DFT results

Q: What does PBEsol give for BaSr3Zn4In4 [Pm]?
A: The heat of formation is -0.4 eV per atom.

Task: estimate the rev-vdW-DF2 result for AlBNAs [Amm2].
Answer: CBM effective mass 0.54 m_0

Task: estimate the r²SCAN result for ordered Mg0.5Cd0.5S [Pc].
Answer: average ε_∞ 4.835 and isotropically averaged refractive index n(λ → ∞) 2.199

Task: estimate the PET-OMat-S (machine-learned potential) result for Rb3NaLiI5 [Imm2].
Answer: highest Gamma-point phonon wavenumber of the calculated cell 265.6 cm^-1 and enthalpy of mixing ΔH_mix from the Immm end members Rb3Li2I5 and Rb3Na2I5 5.621 meV atom⁻¹